Crystal  Space group  Case  Theory  Relative energy ΔE$_{RPBE}$ with respect to the trial's reported lower-energy structure [meV per atom]
Al$_{3}$Pa  No. 221  compare: structure  RPBE against the same structure relaxed again  15
delta-HfN  -  compare: structure  RPBE against the same structure relaxed again  24
bixbyite Al$_{2}$O$_{3}$  No. 206  compare: structure  RPBE against the same structure relaxed again  24
CuSe  No. 186  compare: structure  RPBE against the same structure relaxed again  31